First-principles data

Compound	Case	Functional	Remark	Adsorbate binding energy Eb (more negative = stronger binding) [eV]
CHF3/wz-ZnO(10-10) (clean)	coverage 0.75 per nm², intact	ωB97M-V//r²SCAN+rVV10	not checked against measurements	-0.60